low-density a-InGaZnO4 (ρ = 5.24 g/cm³), In atom (neighbours O at 2.15, 2.21, 2.25, 2.30 and 2.48 Å; H at 1.76 Å; nearest metal Zn at 2.91 Å; 1.76 Å from the defect) at an O vacancy holding two H (charge 0; as two H on metals; the missing O was bonded to 2 Ga and 1 Zn; nearest metals Ga at 1.7 Å, Ga at 1.9 Å, Zn at 3.4 Å, In at 3.9 Å and Ga at 4.1 Å)
functional: r²SCAN ΔSCF
remark: not checked against measurements; a learned potential made the glass
core-level In 3d binding-energy shift (relative to its element's mean in the defect-free film): -0.06 eV

a-InGaO (In:Ga = 3:1), In atom (neighbours O at 2.06, 2.11, 2.16, 2.25 and 2.32 Å; H at 1.89 Å; nearest metal In at 3.26 Å; 1.89 Å from the defect) at interstitial H (charge -1; as H on metal; nearest metals In at 1.9 Å, In at 2.0 Å, Ga at 3.0 Å, In at 3.1 Å and In at 3.4 Å)
functional: HSE06 ΔSCF on r²SCAN geometries
remark: not checked against measurements; a learned potential made the glass; usually not the lowest form at this charge; includes a lasting rearrangement of the glass; without the cell's charged background, about 0.2 eV higher per unit of positive charge
core-level In 3d binding-energy shift (relative to its element's mean in the defect-free film): -0.53 eV

amorphous In-Ga-Zn oxide (In:Ga:Zn = 2:1:1), In atom (with a share of the trapped electrons; neighbours O at 2.18, 2.20, 2.22 and 2.23 Å; nearest metal In at 3.09 Å; 2.04 Å from the defect) at an O vacancy (charge 0; the missing O was bonded to 3 In and 1 Zn; nearest metals In at 1.8 Å, In at 2.0 Å, Zn at 2.1 Å, In at 2.6 Å and Ga at 3.3 Å)
functional: r²SCAN ΔSCF
remark: not checked against measurements; a learned potential made the glass
core-level In 3d binding-energy shift (relative to its element's mean in the defect-free film): -0.22 eV

a-InZnO (In:Zn = 1:3), In atom (neighbours O at 2.14, 2.18, 2.19, 2.21, 2.24 and 2.62 Å; nearest metal Zn at 3.14 Å), no defects, quench #2
functional: LAK ΔSCF on r²SCAN geometries
remark: not checked against measurements; a learned potential made the glass
core-level In 3d binding-energy shift (relative to its element's mean in the defect-free film): 0.14 eV

amorphous In-Ga-Zn oxide (In:Ga:Zn = 5:1:3), In atom (neighbours O at 2.04, 2.11, 2.18 and 2.28 Å; H at 1.84 Å; nearest metal Zn at 3.28 Å; 1.84 Å from the defect) at an O vacancy holding one H (charge +1; as H on metal; the missing O was bonded to 2 In, 1 Ga and 1 Zn; nearest metals In at 2.0 Å, In at 2.2 Å, Zn at 2.5 Å, Ga at 2.8 Å and Zn at 3.6 Å)
functional: r²SCAN ΔSCF
remark: not checked against measurements; a learned potential made the glass; the structure isn't a minimum in HSE06; without the cell's charged background, about 0.2 eV higher per unit of positive charge
core-level In 3d binding-energy shift (relative to its element's mean in the defect-free film): 0.07 eV

amorphous InGaZnO_x (In/Ga/Zn molar ratio 3/1/2), In atom (neighbours O at 2.09, 2.12, 2.15, 2.20 and 2.32 Å; nearest metal Zn at 2.86 Å; 3.5 Å from the defect) at interstitial H (charge +1; as a hydroxyl; nearest metals Zn at 2.3 Å, Zn at 2.5 Å, Zn at 2.5 Å, In at 2.6 Å and In at 2.7 Å)
functional: HSE06 ΔSCF on r²SCAN geometries
remark: not checked against measurements; a learned potential made the glass; without the cell's charged background, about 0.2 eV higher per unit of positive charge
core-level In 3d binding-energy shift (relative to its element's mean in the defect-free film): 0.25 eV

a-InGaO (In:Ga = 1:1), In atom (with a share of the trapped electrons; neighbours O at 2.06, 2.12, 2.12 and 2.42 Å; nearest metal In at 3.03 Å; 1.76 Å from the defect) at an O vacancy (charge 0; the missing O was bonded to 3 In; nearest metals In at 1.8 Å, In at 2.0 Å, In at 2.0 Å, Ga at 3.2 Å and In at 3.6 Å)
functional: r²SCAN ΔSCF
remark: not checked against measurements; a learned potential made the glass
core-level In 3d binding-energy shift (relative to its element's mean in the defect-free film): -0.30 eV